Calculated properties

- thermal ALD of Mo₅Si₃ on Si-terminated Mo₅Si₃(110) using MoF₆ and then SiH₄, doses: 10 Pa for 2 s then 100 Pa for 10 s, with 5 s purges: a mean-field microkinetic model on rev-vdW-DF2 (worse than guessing on published processes) (remark: this model missed its lab check; some by-products' volatility is assumed; saturation is unsure, as dense layers rebuild the surface; no growth of Mo5Si3; that may be false, as this functional puts deposition too far uphill) net Mo growth per cycle (100 °C) 0.00 atoms/nm², net Si growth per cycle (100 °C) 0.00 atoms/nm²